Simulation summary

## rutile O$_2$Ti (P4$_2$/mnm), Al-Ga pair (Al$_{Ti}$–Ga$_{Ti}$), charge -1, spin 1/2, about C1 symmetry, nucleus: Ti with 6 O at 1.89 to 2.00 Å, 4.45 Å from the atom with the most spin
HSE06 results
remark: this charge is never the stable one
⁴⁷Ti principal hyperfine coupling constant (smallest in magnitude): -0.36 MHz
⁴⁷Ti hyperfine matrix eigenvalue with the second-largest absolute value: -0.38 MHz
⁴⁷Ti hyperfine matrix eigenvalue with the largest absolute value: -0.85 MHz
core-polarization contribution to the ⁴⁷Ti isotropic hyperfine coupling: 0.01 MHz